{"compound": "C interstitial near the nitrided SiO2/4H-SiC interface on the polar faces", "system": "0.6 Å into the amorphous SiO2 from interface 2, the C face, (000-1), of 4H-SiC against nitrided SiO2, bonded to 1 C + 3 Si at charge +2, bonded to 1 C + 2 Si at charge -4", "method": "HISS", "remark": "one site in one model; a metastable level in HSE06; its depth differs with its charge; the same calculation in HSE06 missed its lab check", "transition level above valence band of 4H-SiC (+2/+1) [eV]": 0.58}